First-principles data

| formula | symmetry | functional | result |
|---|---|---|---|
| monoclinic C10H18P2Sn | C2/c, #15 | r2SCAN+rVV10 shifted to the HSE06 gap | refractive index n for 589 nm light polarised nearly normal to the b–c plane 1.93; index of refraction at 589 nm for light polarized 9° from the c-axis 2.09; refractive index n_b at 589 nm 2.17 |
| hexagonal Mg2NiGa | P6_3/mmc, #194 | r2SCAN meta-GGA | reflectance at a wavelength of 450 nm 48 %; reflectance at a wavelength of 550 nm 58 %; reflectance at a wavelength of 633 nm 65 %; reflectance at a wavelength of 650 nm 65 % |
| monoclinic Ag2Ni3Cl8 | C2/m, #12 | r2SCAN+U | m*_h,b 1.4 m_e; m_h* (∥ a) 2.8 m_e; out-of-plane hole effective mass (⊥ ab) 43 m_e |
| trigonal Cu2InCrO4 | P-3m1, #164 | r2SCAN+U | net spin moment 0.38 Bohr magnetons per atom |